DFT results

RPBE//rev-vdW-DF2 gives CCHC on O/Ir(211) at an O precoverage of 5.5 atoms/nm² (supercell area of 1.09 nm²) (remark: the same calculation in rev-vdW-DF2 missed its lab check on clean surfaces) an E_form using CH₄ gas and H₂ gas as references of 4.91 eV and a ΔE_ads relative to the clean surface (positive = weaker adsorption) of 0.62 eV.

r2SCAN+rVV10//rev-vdW-DF2 gives Ir(CH₂CHCH₂)(CH₂CHCH) adsorbed on (110)-oriented, Al/Ir-terminated IrAl after prior adsorption of 5.9 AlCl per nm² (supercell area of 1.02 nm²) (remark: the same calculation in rev-vdW-DF2 missed its lab check on clean surfaces; the layer rearranges into a higher form than its reference, and a lower one may exist; an adsorbed state may be short-lived) a formation energy with Ir(s), CH₄(g) and H₂(g) as reference states of 8.44 eV and a ΔE_ads relative to the clean surface (positive = weaker adsorption) of 3.06 eV.

HISS predicts that Si on C's site near the interface of nitrided SiO2 on the polar faces of 4H-SiC (3.1 Å into the 4H-SiC from interface 2, the C face, (000-1), of 4H-SiC against nitrided SiO2, at a site bonded to 4 Si, Fermi level at the VBM of 4H-SiC, against Si and graphite) (remark: one site in one model; not converged with the cell's size; a broken-symmetry spin state; not checked against measurements) has a ΔHf (q = +2) of 2.47 eV.

rev-vdW-DF2 gives BOC(CH₃)(CHC(CH₃)(O)) adsorbed on the Pt(111) surface (remark: this method missed its lab check) an energy of formation from BH₃(g), H₂O(g), CH₄(g) and H₂(g) of 1.82 eV.

optB88-vdW//rev-vdW-DF2 gives Al(dmap) adsorbed on Al/Cu-terminated η2-CuAl(001) (axes b < c < a) (dmap: 1-dimethylamino-2-propoxide) (remark: the same calculation in rev-vdW-DF2 missed its lab check) a reaction energy of formation from solid aluminum and the gases CH₄, H₂O, NH₃ and H₂ of 1.72 eV.

r2SCAN meta-GGA gives F_i defect in amorphous In-Ga-Zn oxide, cation ratio In:Ga:Zn = 2:3:1 (site where it relaxes to a fluoride ion in the -1 charge state, F coordinated to Ga (1.96 Å) and Zn (2.04 Å), Fermi level at the CBM, relative to ½F₂) (remark: a learned potential made the glass; not checked against measurements; one site in one model; includes a lasting rearrangement of the glass) a charged-state formation energy (q = -1) of -2.67 eV.

r2SCAN+rVV10//rev-vdW-DF2 predicts that atomic C adsorbed on Mo(110) precovered with 6.2 I per nm² (1.12 nm² cell) (remark: the same calculation in rev-vdW-DF2 missed its lab check on clean surfaces) has an E_form using CH₄ gas and H₂ gas as references of 1.19 eV and a ΔE_ads relative to the clean surface (positive = weaker adsorption) of 0.25 eV.

r2SCAN+rVV10//rev-vdW-DF2 gives Rh(CH₂CHCH₂)(CO) adsorbed on (110)-oriented, Al/Rh-terminated RhAl after prior adsorption of 4.9 AlCl per nm² (supercell area of 1.01 nm²) (remark: the same calculation in rev-vdW-DF2 missed its lab check on clean surfaces; an adsorbed state may be short-lived) a reaction energy to form it from solid rhodium and gaseous CH₄, H₂O and H₂ of 3.59 eV and a ΔE_ads relative to the clean surface (positive = weaker adsorption) of -0.23 eV.

r2SCAN meta-GGA gives interstitial H in amorphous In2O3 (in cells of 150 atoms) (site-averaged, EF at the CBM, relative to ½H₂) (remark: a learned potential made the glass; not checked against measurements) a charged-state formation energy (q = +1) of -1.44 eV and a defect formation energy ΔEf(q = -1) with q = -1 limited to hydride geometries of 1.90 eV.

r2SCAN+rVV10//rev-vdW-DF2 gives CF3C(O)O adsorbed on Rh(100) (remark: the same calculation in rev-vdW-DF2 missed its lab check) an energy of formation from H₂O(g), CH₄(g), HF(g) and H₂(g) of 3.77 eV.

HISS gives interstitial O in the Si₂N₂O/Si(001) interface region (1.8 Å deep on the Si side of interface 2, 2 Si bonds for q = 0, 2 Si bonds for q = -2, EF = E_VBM(Si), μ from O₂ molecules) (remark: one site in one model; not checked against measurements) a ΔHf (q = 0) of -4.01 eV, a ΔHf (q = -1) of 0.36 eV and a ΔHf (q = -2) of 1.26 eV.

rev-vdW-DF2 predicts that cyclic C(CH₃)(NCH₃)N(CH₃)Si adsorbed on the Co(0001) surface (remark: this method missed its lab check) has an energy of formation from CH₄(g), NH₃(g), SiH₄(g) and H₂(g) of 3.01 eV.

HSE06 hybrid DFT predicts that interstitial H near the interface of HfO2 on Ge(001) (5.3 Å into the Ge from interface 2, the lower (001) face of Ge against HfO2, bonded to 2 Ge at charge +1, bonded to 1 Ge at charge -1, Fermi level at the VBM of Ge, against H2 molecules) (remark: one site in one model; not checked against measurements) has a ΔHf (q = 0) of 1.69 eV and a ΔHf (q = -1) of 1.91 eV.

HISS gives interstitial O near the interface of Hf₀.₅Zr₀.₅O₂/SiO₂ on Si(001) (3.3 Å into the amorphous Hf0.5Zr0.5O2 from interface 3, the second interface of SiO2 with Hf0.5Zr0.5O2, bonded to 1 Hf + 2 Zr at charge -2, Fermi level at the VBM of Si, against O2 molecules) (remark: one site in one model; includes a wider rearrangement of the stack; the defect moves or rebonds away from this site; not converged with the cell's size; not checked against measurements) a ΔHf (q = -2) of -2.33 eV.

DD-PBE0 predicts that interstitial O in amorphous In-Ga-Zn oxide (In:Ga:Zn = 3:1:1) (at a site where it rests at charge 0 as a peroxide ion, with O bonded to Zn at 2.00 Å, In at 2.19 Å, In at 2.21 Å, and O bonded to In at 2.33 Å, In at 2.42 Å, Zn at 2.50 Å, In at 2.55 Å, Fermi level at the conduction band minimum, against ½O2) (remark: a learned potential made the glass; not checked against measurements, and a related check on crystals missed; one site in one model; includes a lasting rearrangement of the glass) has a charged-state formation energy (q = -2) of -1.10 eV.

optB88-vdW//rev-vdW-DF2 predicts that CHCHCHC on the Mo/Si-terminated (110) surface of tetragonal MoSi₂ (remark: the same calculation in rev-vdW-DF2 missed its lab check) has an E_form using CH₄ gas and H₂ gas as references of 3.85 eV.